Simulation summary

Task: estimate the HSE06 on r2SCAN geometries result for an O vacancy holding one H (charge 0; as H on metal; the missing O was bonded to 1 In and 2 Ga; nearest metals Ga at 1.6 Å, In at 2.1 Å, Ga at 2.4 Å, In at 3.5 Å and Zn at 3.5 Å) in amorphous InGaZnO4 of low density (5.53 g/cm³) (remark: not checked against measurements; a learned potential made the glass; this form is never the stable one in HSE06).
Answer: RMS field spread σ_B of the whole In, Ga and H EPR hyperfine pattern about its center of gravity 58.0 mT, overall ESR hyperfine broadening from In, Ga and H nuclei (standard deviation σ, single dominant nucleus excluded) 17.6 mT and spin-density participation ratio normalised to a cell of about 170 atoms 0.039